Within hybrid DFT (HSE06), a (010)-oriented surface of monoclinic As1 Ga4 N3 (Cm) (8.4 Å thin film) (remark: doubtful: it includes the strain energy of another functional's geometry) is found to have a surface formation energy of 0.50 J/m2.